{"compound": "AlCo", "space_group": "Pm3̄m, #221", "system": "uniaxial deformation normal to the (100) planes, Poisson effect suppressed", "method": "r²SCAN", "remark": "run without spin, though a magnetic state lies lower at the highest stress; past the first instability in r2SCAN", "in-plane normal stress (along [010], at the highest stress, positive in tension) [GPa]": 23.5, "in-plane normal stress (perpendicular to [010] in the plane, at the highest stress, positive in tension) [GPa]": 23.5, "shortest Co-Co distance (among the unstrained crystal's neighbours, at the highest stress) [Å]": 2.82, "longest Co-Co distance (among the unstrained crystal's neighbours, at the highest stress) [Å]": 4.43, "shortest Al-Al distance (among the unstrained crystal's neighbours, at the highest stress) [Å]": 2.82, "longest Al-Al distance (among the unstrained crystal's neighbours, at the highest stress) [Å]": 4.43}